We ran r²SCAN on ZrNbMo2SiGe (space group P21, no. 4) (superlattice with a 2 + 2 repeat) and found that its mean interatomic distance between silicon and its 9 nearest neighbouring atoms is 2.667 Å and its mean interatomic distance between germanium and its 9 nearest neighbouring atoms is 2.697 Å.
When Ti2SiGe (space group P21/c, no. 14) (superlattice with a 2 + 2 repeat) is calculated with r²SCAN, the mean interatomic distance between silicon and its 9 nearest neighbouring atoms is 2.591 Å and the mean interatomic distance between germanium and its 9 nearest neighbouring atoms is 2.634 Å.